1. Hf$_2$FeRh (P4/mmm): PBEsol bulk modulus B$_0$ 185 GPa
2. Hg$_3$Al$_3$S$_3$IBr$_2$ (P31m): optB88-vdW bulk modulus B$_0$ 21 GPa